tetragonal InLa2Zn3Al4 intermetallic (P-4m2, tetragonal) was studied in HSE06, where its elastic constant C33 equals 130.0 GPa, its elastic constant C44 equals 63.59 GPa, its Poisson's ratio (Hill average) equals 0.201, its longitudinal speed of sound in a polycrystal equals 5.106 km/s, its transverse speed of sound in a polycrystal equals 3.122 km/s and its elastic Debye temperature equals 372.3 K.